Computed values

| Formula | Theory | Schottky barrier Φn [eV] |
|---|---|---|
| titanium dioxide (101) (rutile type) covered by titanium nitride (001) | r2SCAN+rVV10 with HSE06 band edges | 0.282 |